| Crystal | Case | Method | Ga–As distance to the 4 nearest As neighbors [Å] |
|---|---|---|---|
| zinc-blende InAs | Ga_{In} defect, neutral | DFT-PBEsol | 2.50 |